Calculated properties

Task: estimate the r2SCAN result for Y6PdCu5 [Cmmm, #65].
Answer: colour CIELAB (L*) 70, colour CIELAB (a*) 1, colour CIELAB (b*) 11 and colour CIELAB (C*) 11

Q: What does r2SCAN give for Zr2Zn2Al [P4/mbm, #127]?
A: The colour CIELAB (L*) is 79, the colour CIELAB (a*) is -3, the colour CIELAB (b*) is 5 and the colour CIELAB (C*) is 5.

Task: estimate the r2SCAN result for Pd2Pt8Al [Immm, #71].
Answer: colour CIELAB (L*) 88, colour CIELAB (a*) 0.00, colour CIELAB (b*) 5 and colour CIELAB (C*) 5

Q: What does r2SCAN give for Pd2SnBi [Pmmn, #59]?
A: The colour CIELAB (L*) is 86, the colour CIELAB (a*) is 0.00, the colour CIELAB (b*) is 7 and the colour CIELAB (C*) is 7.

Task: estimate the r2SCAN result for La2Ru3B5 [C2, #5].
Answer: colour CIELAB (L*) 74, colour CIELAB (a*) 0.00, colour CIELAB (b*) 2 and colour CIELAB (C*) 2

Task: estimate the r2SCAN result for Sc4RhPdCu2 [R-3m, #166].
Answer: colour CIELAB (L*) 68, colour CIELAB (a*) 4, colour CIELAB (b*) 14 and colour CIELAB (C*) 14

Task: estimate the r2SCAN result for MoCrAl [I4mm, #107].
Answer: colour CIELAB (L*) 80, colour CIELAB (a*) -3, colour CIELAB (b*) 4 and colour CIELAB (C*) 5

Q: What does r2SCAN give for ScMgTl2 [P4/mmm]?
A: The colour CIELAB (L*) is 85, the colour CIELAB (a*) is 0.00, the colour CIELAB (b*) is 7 and the colour CIELAB (C*) is 7.

Task: estimate the r2SCAN result for RhP2 [Pnnm, #58].
Answer: colour CIELAB (L*) 71, colour CIELAB (a*) -1, colour CIELAB (b*) 0.00 and colour CIELAB (C*) 1

Q: What does r2SCAN give for FeCo3Ga2 [P4/mmm]?
A: The colour CIELAB (L*) is 79, the colour CIELAB (a*) is -1, the colour CIELAB (b*) is -1 and the colour CIELAB (C*) is 1.

Task: estimate the r2SCAN result for Rh6SiB3 [P21/m, #11].
Answer: colour CIELAB (L*) 74, colour CIELAB (a*) 3, colour CIELAB (b*) 6 and colour CIELAB (C*) 7

Q: What does r2SCAN give for CaMgGa6 [Pmm2, #25]?
A: The colour CIELAB (L*) is 86, the colour CIELAB (a*) is 0.00, the colour CIELAB (b*) is -1 and the colour CIELAB (C*) is 1.

Task: estimate the r2SCAN result for ZrV4W [F-43m, #216].
Answer: colour CIELAB (L*) 84, colour CIELAB (a*) -2, colour CIELAB (b*) 2 and colour CIELAB (C*) 3

Task: estimate the r2SCAN result for WPt2 [Immm, #71].
Answer: colour CIELAB (L*) 79, colour CIELAB (a*) 0.00, colour CIELAB (b*) -3 and colour CIELAB (C*) 3

Task: estimate the r2SCAN result for Mg6In5 [Cmmm, #65].
Answer: colour CIELAB (L*) 92, colour CIELAB (a*) -1, colour CIELAB (b*) -1 and colour CIELAB (C*) 1

Q: What does r2SCAN give for TaW4Si10 [I4/mmm]?
A: The colour CIELAB (L*) is 74, the colour CIELAB (a*) is 0.00, the colour CIELAB (b*) is -5 and the colour CIELAB (C*) is 5.

Q: What does r2SCAN give for BaAu3 [Pmmm]?
A: The colour CIELAB (L*) is 74, the colour CIELAB (a*) is -1, the colour CIELAB (b*) is 4 and the colour CIELAB (C*) is 4.

Task: estimate the r2SCAN result for Zr2TaC3 [Pnma, #62].
Answer: colour CIELAB (L*) 65, colour CIELAB (a*) -4, colour CIELAB (b*) -5 and colour CIELAB (C*) 7

Task: estimate the r2SCAN result for Sc2CoPd [P4/mmm].
Answer: colour CIELAB (L*) 75, colour CIELAB (a*) 4, colour CIELAB (b*) 6 and colour CIELAB (C*) 7

Q: What does r2SCAN+rVV10 give for CaAuBi2 [P4/nmm, #129]?
A: The colour CIELAB (L*) is 82, the colour CIELAB (a*) is -2, the colour CIELAB (b*) is 3 and the colour CIELAB (C*) is 3.

Task: estimate the r2SCAN result for hcp Rh.
Answer: colour CIELAB (L*) 90, colour CIELAB (a*) 1, colour CIELAB (b*) 1 and colour CIELAB (C*) 2

Task: estimate the r2SCAN result for HfPd6Te [P4/mmm].
Answer: colour CIELAB (L*) 77, colour CIELAB (a*) -1, colour CIELAB (b*) -1 and colour CIELAB (C*) 1

Task: estimate the r2SCAN result for Fe6CoGe [R-3m, #166].
Answer: colour CIELAB (L*) 79, colour CIELAB (a*) -1, colour CIELAB (b*) 6 and colour CIELAB (C*) 6

Task: estimate the r2SCAN result for SrCuGa2Si [Imm2, #44].
Answer: colour CIELAB (L*) 77, colour CIELAB (a*) -4, colour CIELAB (b*) -5 and colour CIELAB (C*) 6

Task: estimate the r2SCAN result for Y2Pt3CuSn4 [P-4m2, #115].
Answer: colour CIELAB (L*) 74, colour CIELAB (a*) 0.00, colour CIELAB (b*) 2 and colour CIELAB (C*) 2

Task: estimate the r2SCAN result for Ca2PtSn [P21/m, #11].
Answer: colour CIELAB (L*) 73, colour CIELAB (a*) 5, colour CIELAB (b*) 15 and colour CIELAB (C*) 16

Q: What does r2SCAN give for LaYRu [P-62m, #189]?
A: The colour CIELAB (L*) is 81, the colour CIELAB (a*) is 3, the colour CIELAB (b*) is -2 and the colour CIELAB (C*) is 4.

Q: What does r2SCAN give for CaNiAl9 [P63/mmc, #194]?
A: The colour CIELAB (L*) is 87, the colour CIELAB (a*) is 1, the colour CIELAB (b*) is -4 and the colour CIELAB (C*) is 4.

Q: What does r2SCAN give for SrPt2CuGa [I-4m2, #119]?
A: The colour CIELAB (L*) is 76, the colour CIELAB (a*) is 0.00, the colour CIELAB (b*) is -1 and the colour CIELAB (C*) is 1.

Q: What does r2SCAN give for BaPdSn3 [I4mm, #107]?
A: The colour CIELAB (L*) is 80, the colour CIELAB (a*) is -2, the colour CIELAB (b*) is 2 and the colour CIELAB (C*) is 3.

Q: What does r2SCAN give for Ag4Au4Ga [I4/mmm, #139]?
A: The colour CIELAB (L*) is 90, the colour CIELAB (a*) is 0.00, the colour CIELAB (b*) is 17 and the colour CIELAB (C*) is 17.

Q: What does r2SCAN give for BaAuAl2 [R3m, #160]?
A: The colour CIELAB (L*) is 70, the colour CIELAB (a*) is -2, the colour CIELAB (b*) is -2 and the colour CIELAB (C*) is 3.